DFT results

MgSiO3 (magnesium metasilicate) [C2/m, #12], (100) slab, thickness t = 15.5 Å
functional: rigid-ion Morse (force field)
surface energy: 1.23 J/m²

La4N2Se3 [Pnnm, #58]
functional: DFT-PBE
lattice constant a: 7.196 Å
lattice constant b: 15.94 Å
lattice constant c: 4.127 Å
density: 5.755 g/cm³
mean distance to the nearest neighbour: 2.626 Å
shortest distance between two atoms: 2.372 Å